Crystal  Space group  Method  Remark  Mixing energy relative to Co4P4SeS3 and Co4As4SeS3 in the R3 structure [meV/atom]
Co4As2P2SeS3  P1  LDA  doubtful: it includes the strain energy of another functional's geometry  3.028